At the DFT-PBEsol level, ordered PbGe0.5Si2.5 (Cm, No. 8) shows a mean distance from the Pb site to its 4 nearest neighbours of 2.671 Å.

According to DFT-PBEsol, Pb5HgSTe5 (Cm) has a mean distance from the Pb site to its 4 nearest neighbours of 3.079 Å.

According to rev-vdW-DF2, PbGeO2 (Cm) has a mean distance from the Pb site to its 4 nearest neighbours of 2.405 Å.

According to DFT-PBE, Pb4ZnS2Te3 (Cm) has a mean distance from the Pb site to its 4 nearest neighbours of 3.075 Å.

According to DFT-PBEsol, ordered PbS0.2Te0.8 (C2/m, No. 12) has a mean distance from the Pb site to its 4 nearest neighbours of 3.140 Å.

According to DFT-PBEsol, Li4MgPbO4 (C2/m, No. 12) has a mean distance from the Pb site to its 4 nearest neighbours of 2.351 Å.

At the DFT-PBE level, PbSiGe2 (Cm, No. 8) shows a mean distance from the Pb site to its 4 nearest neighbours of 2.729 Å.

According to DFT-PBE, PbSi7 (Pm, No. 6) has a mean distance from the Pb site to its 4 nearest neighbours of 2.624 Å.

According to rev-vdW-DF2, Pb3ZnO4 (Cm) has a mean distance from the Pb site to its 4 nearest neighbours of 2.326 Å.

At the DFT-PBE level, SnPbGe3SiN8 (Pm) shows a mean distance from the Pb site to its 4 nearest neighbours of 2.134 Å.

At the DFT-PBE level, GePb2O6 (C2, No. 5) shows a mean distance from the Pb site to its 4 nearest neighbours of 2.174 Å.

At the PBE+D3(BJ) level, CdPbO2 (P21/m, No. 11) shows a mean distance from the Pb site to its 4 nearest neighbours of 2.366 Å.

According to DFT-PBEsol, SnPb2O6 (C2/m, No. 12) has a mean distance from the Pb site to its 4 nearest neighbours of 2.159 Å.

According to DFT-PBE, PbHg5S6 (Pm) has a mean distance from the Pb site to its 4 nearest neighbours of 2.833 Å.

According to DFT-PBE, PbSi2N4 (Pm) has a mean distance from the Pb site to its 4 nearest neighbours of 2.136 Å.

At the DFT-PBE level, Pb6SSe5 (Cm, No. 8) shows a mean distance from the Pb site to its 4 nearest neighbours of 3.004 Å.